Calculated properties

| Compound | Space group | Functional | Result |
|---|---|---|---|
| SrSbAs | Pm | r²SCAN+rVV10 | sunlight absorbed by an opaque piece 58 %; daylight through a 10 nm film 33 %; width of hyperbolic range 0.00 eV; mean interband ε2 from 800 to 2500 nm 8.4 |
| AuCs3Po | P63/m | r²SCAN+rVV10 | electrons per atom (filled shells, Cs 5p) 6.0; band centre from the Fermi level (filled shells, Cs 5p) -10.94 eV; electrons per atom (filled shells, Au 5d) 9.8; band centre from the Fermi level (filled shells, Au 5d) -4.40 eV; electrons per atom (filled shells, Po 6p) 5.3; band centre from the Fermi level (filled shells, Po 6p) -2.59 eV |
| SrMnN3 | Cmcm | r²SCAN | electrons per atom (filled shells, Mn 3d) 5.4; band centre from the Fermi level (filled shells, Mn 3d) -3.09 eV; electrons per atom (filled shells, N 2p) 3.8; band centre from the Fermi level (filled shells, N 2p) -5.33 eV |
| URbOBr4 | C2/m | r²SCAN+rVV10 | distance to the next valence band of its spin 0.64 eV |
| C19H17NO2 | P-1 | r²SCAN+rVV10 | volume 8.7 Å³ per atom |
| Tl2CdFeF6 (thallium cadmium iron fluoride) | Immm | r²SCAN+U shifted to the HSE06 gap | theoretical onset above band gap 2.28 eV; onset of direct absorption at 10 per μm 5.11 eV; direct absorption at 589 nm 0.00 per μm; efficiency of an ideal solar cell 0.5 μm thick by direct absorption 0.4 % |
| Tl2TbScTe4 (thallium terbium scandium telluride) | P2/m | r²SCAN+rVV10 | electron density of states mass 1.7 m_e; effective density of conduction states at 300 K 5.7e+19 per cm³; distance to the next conduction band 0.11 eV; hole mass 0.20 m_e; hole density of states mass 0.21 m_e; effective density of valence states at 300 K 2.4e+18 per cm³ |
| PtTi3Te6 (platinum titanium telluride) | R-3 | HSE06 | theoretical band gap 0.00 eV |